Task: estimate the DD-r2SCAN result for the complex formed by sulfur replacing nitrogen and sulfur replacing nitrogen in wurtzite aluminium nitride (charge-state-specific ground-state geometry) (remark: the pair may not be bound; not checked against measurements).
Answer: minimum principal component of the elastic dipole tensor, charge state +1, Fermi level at the valence band maximum (positive for expansion) 32.0 eV, middle principal elastic dipole moment at charge +1, Fermi level at VBM (sign convention: positive expands the crystal) 32.2 eV and maximum eigenvalue of the elastic dipole tensor P_ij for q = +1 and E_F = E_VBM (positive = expansive) 43.7 eV

Q: What does DFT (r2SCAN) give for Mg on Si's site next to P on C's site in 4H-SiC (P63mc) (in its lowest form at each charge) (remark: the spin is unsure; not checked against measurements)?
A: The minimum principal component of the elastic dipole tensor, charge state +1, Fermi level at the valence band maximum (positive for expansion) is 18.0 eV, the middle principal elastic dipole moment at charge +1, Fermi level at VBM (sign convention: positive expands the crystal) is 28.3 eV and the maximum eigenvalue of the elastic dipole tensor P_ij for q = +1 and E_F = E_VBM (positive = expansive) is 28.3 eV.

Q: What does hybrid DFT (HSE06) give for the complex formed by a silicon antisite on the nitrogen site and a silicon antisite on the nitrogen site in β-trisilicon tetranitride (charge-state-specific ground-state geometry) (remark: the pair may not be bound; not checked against measurements)?
A: The minimum principal component of the elastic dipole tensor, charge state +2, Fermi level at the valence band maximum (positive for expansion) is 12.2 eV, the middle principal elastic dipole moment at charge +2, Fermi level at VBM (sign convention: positive expands the crystal) is 69.4 eV and the maximum eigenvalue of the elastic dipole tensor P_ij for q = +2 and E_F = E_VBM (positive = expansive) is 69.4 eV.

Q: What does DFT (r2SCAN) give for the complex formed by cadmium replacing gallium and a vacant phosphorus site in 3C-gallium monophosphide (charge-state-specific ground-state geometry) (remark: the spin is unsure; not checked against measurements)?
A: The minimum principal component of the elastic dipole tensor, charge state -2, Fermi level at the valence band maximum (positive for expansion) is -13.2 eV, the middle principal elastic dipole moment at charge -2, Fermi level at VBM (sign convention: positive expands the crystal) is -11.6 eV and the maximum eigenvalue of the elastic dipole tensor P_ij for q = -2 and E_F = E_VBM (positive = expansive) is 1.9 eV.

Q: What does DD-r2SCAN give for the complex formed by beryllium replacing gallium and tin replacing gallium in β-gallium sesquioxide (C2/m, no. 12) (charge-state-specific ground-state geometry) (remark: the supercell may bias an open shell's anisotropy; not checked against measurements)?
A: The minimum principal component of the elastic dipole tensor, charge state +1, Fermi level at the valence band maximum (positive for expansion) is -1.6 eV, the middle principal elastic dipole moment at charge +1, Fermi level at VBM (sign convention: positive expands the crystal) is -1.2 eV and the maximum eigenvalue of the elastic dipole tensor P_ij for q = +1 and E_F = E_VBM (positive = expansive) is 3.8 eV.

Q: What does DFT (r2SCAN) give for the complex formed by nitrogen replacing oxygen and scandium replacing hafnium in hafnium zirconate (HfZrO₄) (Pc, no. 7) (ordered phase of the alloy, minimum-energy defect configuration at each q) (remark: not checked against measurements)?
A: The minimum principal component of the elastic dipole tensor for q = 0 (positive = expansive) is -1.6 eV, the second-largest principal component of the elastic dipole tensor for charge state 0 (positive if the defect expands the lattice) is 9.4 eV and the elastic dipole tensor, max. principal value (q = 0, > 0 for expansion) is 10.9 eV.

Task: estimate the DFT (r2SCAN) result for the complex formed by fluorine replacing nitrogen and tin replacing gallium in wurtzite gallium mononitride (charge-state-specific ground-state geometry) (remark: not checked against measurements).
Answer: minimum principal component of the elastic dipole tensor, charge state +1, Fermi level at the valence band maximum (positive for expansion) 11.4 eV, middle principal elastic dipole moment at charge +1, Fermi level at VBM (sign convention: positive expands the crystal) 13.8 eV and maximum eigenvalue of the elastic dipole tensor P_ij for q = +1 and E_F = E_VBM (positive = expansive) 17.0 eV

Q: What does hybrid DFT (HSE06) give for the complex formed by germanium replacing yttrium and zirconium replacing yttrium in cubic yttrium sesquioxide (charge-state-specific ground-state geometry) (remark: not checked against measurements)?
A: The minimum principal component of the elastic dipole tensor, charge state -2, Fermi level at the valence band maximum (positive for expansion) is -1.2 eV, the middle principal elastic dipole moment at charge -2, Fermi level at VBM (sign convention: positive expands the crystal) is 7.7 eV and the maximum eigenvalue of the elastic dipole tensor P_ij for q = -2 and E_F = E_VBM (positive = expansive) is 9.2 eV.

Q: What does hybrid DFT (HSE06) give for the complex formed by beryllium replacing magnesium and a vacant magnesium site in cubic magnesium monoxide (MgO) (Fm3̄m, no. 225) (in the lowest-energy configuration along its migration path) (remark: a rival form or path lies close; not checked against measurements)?
A: The minimum principal component of the elastic dipole tensor, charge state -2, Fermi level at the valence band maximum (positive for expansion) is -0.4 eV, the middle principal elastic dipole moment at charge -2, Fermi level at VBM (sign convention: positive expands the crystal) is 1.0 eV and the maximum eigenvalue of the elastic dipole tensor P_ij for q = -2 and E_F = E_VBM (positive = expansive) is 6.4 eV.

Task: estimate the DFT (r2SCAN) result for Ga on In's site next to interstitial O in bixbyite In2O3 (Ia-3) (in its lowest form at each charge) (remark: the supercell may bias an open shell's anisotropy; not checked against measurements).
Answer: minimum principal component of the elastic dipole tensor, charge state +1, Fermi level at the valence band maximum (positive for expansion) -2.5 eV, middle principal elastic dipole moment at charge +1, Fermi level at VBM (sign convention: positive expands the crystal) 0.5 eV and maximum eigenvalue of the elastic dipole tensor P_ij for q = +1 and E_F = E_VBM (positive = expansive) 5.3 eV

Q: What does hybrid DFT (HSE06) give for Ag on Zn's site next to a vacancy of Zn in wurtzite ZnO (P63mc) (in its lowest form at each charge) (remark: not checked against measurements)?
A: The minimum principal component of the elastic dipole tensor, charge state -2, Fermi level at the valence band maximum (positive for expansion) is 2.7 eV, the middle principal elastic dipole moment at charge -2, Fermi level at VBM (sign convention: positive expands the crystal) is 6.6 eV and the maximum eigenvalue of the elastic dipole tensor P_ij for q = -2 and E_F = E_VBM (positive = expansive) is 9.1 eV.

Task: estimate the hybrid DFT (HSE06) result for a nitrogen interstitial in zinc-blende gallium monoarsenide (charge-state-specific ground-state geometry).
Answer: minimum principal component of the elastic dipole tensor for q = 0 (positive = expansive) -3.3 eV, second-largest principal component of the elastic dipole tensor for charge state 0 (positive if the defect expands the lattice) 6.5 eV and elastic dipole tensor, max. principal value (q = 0, > 0 for expansion) 11.7 eV

Task: estimate the DD-r2SCAN result for the complex formed by gallium replacing aluminum and nitrogen replacing oxygen in θ-aluminum(III) oxide (C2/m, no. 12) (charge-state-specific ground-state geometry) (remark: not checked against measurements).
Answer: minimum principal component of the elastic dipole tensor, charge state +1, Fermi level at the valence band maximum (positive for expansion) -5.3 eV, middle principal elastic dipole moment at charge +1, Fermi level at VBM (sign convention: positive expands the crystal) 9.2 eV and maximum eigenvalue of the elastic dipole tensor P_ij for q = +1 and E_F = E_VBM (positive = expansive) 15.6 eV

Q: What does DD-r2SCAN give for the complex formed by magnesium replacing zirconium and yttrium replacing zirconium in baddeleyite (zirconium(IV) oxide) (charge-state-specific ground-state geometry) (remark: the pair may not be bound; not checked against measurements)?
A: The minimum principal component of the elastic dipole tensor, charge state -3, Fermi level at the valence band maximum (positive for expansion) is 6.0 eV, the middle principal elastic dipole moment at charge -3, Fermi level at VBM (sign convention: positive expands the crystal) is 6.6 eV and the maximum eigenvalue of the elastic dipole tensor P_ij for q = -3 and E_F = E_VBM (positive = expansive) is 21.1 eV.

Q: What does hybrid DFT (HSE06) give for the complex formed by strontium replacing hafnium and a copper interstitial in monoclinic hafnium(IV) oxide (charge-state-specific ground-state geometry) (remark: not checked against measurements)?
A: The minimum principal component of the elastic dipole tensor, charge state -1, Fermi level at the valence band maximum (positive for expansion) is 14.7 eV, the middle principal elastic dipole moment at charge -1, Fermi level at VBM (sign convention: positive expands the crystal) is 22.3 eV and the maximum eigenvalue of the elastic dipole tensor P_ij for q = -1 and E_F = E_VBM (positive = expansive) is 33.5 eV.

Task: estimate the hybrid DFT (HSE06) result for palladium replacing tin in tetragonal rutile tin(IV) oxide (charge-state-specific ground-state geometry) (remark: the supercell may bias an open shell's anisotropy; not checked against measurements).
Answer: minimum principal component of the elastic dipole tensor, charge state +1, Fermi level at the valence band maximum (positive for expansion) -7.6 eV, middle principal elastic dipole moment at charge +1, Fermi level at VBM (sign convention: positive expands the crystal) -4.8 eV and maximum eigenvalue of the elastic dipole tensor P_ij for q = +1 and E_F = E_VBM (positive = expansive) -2.5 eV

Q: What does hybrid DFT (HSE06) give for the complex formed by aluminum replacing silicon and carbon replacing silicon in alpha-quartz silicon(IV) oxide (charge-state-specific ground-state geometry) (remark: the supercell may bias an open shell's anisotropy; not checked against measurements)?
A: The minimum principal component of the elastic dipole tensor for q = 0 (positive = expansive) is -5.3 eV, the second-largest principal component of the elastic dipole tensor for charge state 0 (positive if the defect expands the lattice) is -2.6 eV and the elastic dipole tensor, max. principal value (q = 0, > 0 for expansion) is 7.8 eV.

Q: What does DFT (r2SCAN) give for the complex formed by sulfur on a lattice site and a nitrogen interstitial in elemental silicon-I (charge-state-specific ground-state geometry)?
A: The minimum principal component of the elastic dipole tensor, charge state +1, Fermi level at the valence band maximum (positive for expansion) is -0.9 eV, the middle principal elastic dipole moment at charge +1, Fermi level at VBM (sign convention: positive expands the crystal) is 1.3 eV and the maximum eigenvalue of the elastic dipole tensor P_ij for q = +1 and E_F = E_VBM (positive = expansive) is 19.1 eV.

Q: What does DFT (r2SCAN) give for the complex formed by tin on a lattice site and a hydrogen interstitial in diamond (carbon) (charge-state-specific ground-state geometry) (remark: the pair may not be bound)?
A: The minimum principal component of the elastic dipole tensor for q = 0 (positive = expansive) is 47.7 eV, the second-largest principal component of the elastic dipole tensor for charge state 0 (positive if the defect expands the lattice) is 55.4 eV and the elastic dipole tensor, max. principal value (q = 0, > 0 for expansion) is 81.5 eV.

Task: estimate the DFT (r2SCAN) result for the complex formed by fluorine replacing oxygen and phosphorus replacing silicon in tetragonal hafnium(IV) silicate (HfSiO₄) (I4₁/amd, no. 141) (charge-state-specific ground-state geometry) (remark: not checked against measurements).
Answer: minimum principal component of the elastic dipole tensor for q = 0 (positive = expansive) 0.5 eV, second-largest principal component of the elastic dipole tensor for charge state 0 (positive if the defect expands the lattice) 2.4 eV and elastic dipole tensor, max. principal value (q = 0, > 0 for expansion) 8.2 eV

Q: What does DD-r2SCAN give for the complex formed by arsenic on a lattice site and gallium on a lattice site in diamond-cubic germanium (Fd3̄m, no. 227) (charge-state-specific ground-state geometry)?
A: The minimum principal component of the elastic dipole tensor for q = 0 (positive = expansive) is 0.4 eV, the second-largest principal component of the elastic dipole tensor for charge state 0 (positive if the defect expands the lattice) is 0.7 eV and the elastic dipole tensor, max. principal value (q = 0, > 0 for expansion) is 0.7 eV.

Q: What does DD-r2SCAN give for the complex formed by aluminum replacing scandium and zirconium replacing scandium in cubic scandium sesquioxide (charge-state-specific ground-state geometry) (remark: not checked against measurements)?
A: The minimum principal component of the elastic dipole tensor, charge state +1, Fermi level at the valence band maximum (positive for expansion) is -8.9 eV, the middle principal elastic dipole moment at charge +1, Fermi level at VBM (sign convention: positive expands the crystal) is -8.5 eV and the maximum eigenvalue of the elastic dipole tensor P_ij for q = +1 and E_F = E_VBM (positive = expansive) is -7.1 eV.

Task: estimate the DFT (r2SCAN) result for interstitial Ar in α-quartz GeO2 (P3121) (in the lowest form on its migration path) (remark: not checked against measurements).
Answer: minimum principal component of the elastic dipole tensor for q = 0 (positive = expansive) 5.0 eV, second-largest principal component of the elastic dipole tensor for charge state 0 (positive if the defect expands the lattice) 6.6 eV and elastic dipole tensor, max. principal value (q = 0, > 0 for expansion) 15.6 eV

Q: What does DFT (r2SCAN) give for the complex formed by oxygen replacing nitrogen and sulfur replacing nitrogen in cubic boron nitride (charge-state-specific ground-state geometry) (remark: the pair may not be bound; not checked against measurements)?
A: The minimum principal component of the elastic dipole tensor, charge state +2, Fermi level at the valence band maximum (positive for expansion) is 23.7 eV, the middle principal elastic dipole moment at charge +2, Fermi level at VBM (sign convention: positive expands the crystal) is 26.1 eV and the maximum eigenvalue of the elastic dipole tensor P_ij for q = +2 and E_F = E_VBM (positive = expansive) is 26.6 eV.